Rb2CuInI6 (space group P21/c) by HSE06 → calculated E_gap 1.10 eV
gamma-CuI (space group F-43m) by DD-r²SCANH with spin-orbit coupling → calculated E_gap 2.91 eV; vs experiment: band gap 3.0 eV (approximate)
Bi1 F6 N1 O2 (space group Cmmm, #65) by HSE06 → calculated E_gap 5.03 eV
Be1 C2 O6 Zn1 (space group I-42d, #122) by HSE06 → calculated E_gap 5.22 eV
Cl6 K2 Nb1 V1 (space group C2/m, #12) by r²SCAN+U+rVV10 → calculated E_gap 2.01 eV
rock-salt GeSe (space group Fm-3m) by HSE06 → calculated E_gap 0.15 eV; vs experiment: GeSe (orthorhombic): band gap 1.2 eV (approximate value)
Br1 N1 O1 (space group Pnma, #62) by HSE06+D3 → calculated E_gap 2.88 eV
Mn1 O6 Sr1 Te1 (space group P312, #149) by HSE06 → calculated E_gap 4.31 eV